Computed values

SiO₂/Si₀.₇₅Ge₀.₂₅(001) strained to Si, Si dangling bond (backed by two Si and one Ge, a centre of the Pb family) near the interface, 0.9 Å into the Si0.75Ge0.25 from interface 1, total charge -1, reaction: Si-H + H in a bond of the channel → bare Si + H2; HSE (remark: one path at one site in one model; the bonds that change differ from those named; this method missed its lab check); energy of the initial state relative to the neutral dangling bond alone, H2 in the gas and an electron at the conduction edge of Si0.75Ge0.25: -0.24 eV; energy of the transition state relative to the neutral dangling bond alone, H2 in the gas and an electron at the conduction edge of Si0.75Ge0.25: 0.69 eV